Simulation summary

AgGaSiSe4 [I-4] by DFT (r2SCAN) => k²_max (thickness-shear mode) 1.7 %, largest thin-film transverse piezoelectric coefficient e31,f 0.23 C m⁻², highest thin-film figure of merit for energy harvesting (e31,f²/ε) 0.6 GPa
HgPO2F2 [P-1] by vdW-DF3-opt2 => ΔEf -2.0 eV/atom